DFT results

## a-Si0.5Hf0.27Al0.23O0.75N0.75
r²SCAN+rVV10 results
remark: a learned potential made the glass
average BEC of Al: 2.82 e
average BEC of Hf: 4.42 e
average BEC of N: -2.51 e
average BEC of O: -2.12 e
average BEC of Si: 3.31 e

## a-(Al2O3)0.488(MgO)0.272(B2O3)0.112(SiO2)0.128
r²SCAN+rVV10 results
remark: a learned potential made the glass
average BEC of Al: 2.71 e
average BEC of B: 2.13 e
average BEC of Mg: 2.07 e
average BEC of O: -1.76 e
average BEC of Si: 3.06 e